r²SCAN ΔSCF on r²SCAN+rVV10 geometries gives a surface Mg atom (bonded to 5 O, and to N of the adsorbate; 0.1 Å above the adsorbate-free surface's top heavy atom; one of 2 alike) beside intact adsorbed SiH2(NHtBu)2 on clean MgO(100) slab (coverage 0.71 per nm²) (remark: its lab check passed, but had no case like this; its calibration, in a metal, may not carry over) a Mg 2p3/2 binding energy (referenced to the vacuum level of the adsorbate-free surface, calibrated to one measured line) of 53.73 eV.